DFT results

triclinic SnGeSi2O8 (P1) / r2SCAN / formation energy referenced to the Pc phases of GeSiO4 and SnSiO4: -1.717 meV/atom